With LAK on r²SCAN geometries, we obtain for an In atom (bonded to 5 O; to 6 O without the defect; 3.04 Å from the defect) at an O vacancy (charge +2; the missing O was bonded to 2 In, 1 Ga and 1 Zn; nearest metals Ga at 2.2 Å, Zn at 2.4 Å, In at 2.4 Å, In at 3.0 Å and Zn at 3.4 Å) in InGaZnO4 (amorphous) (remark: such values missed their lab check, which had only other elements; a learned potential made the glass; the sign means little, as η is near 1) a ¹¹⁵In quadrupole coupling C_Q (eQV_zz/h) of 321 MHz.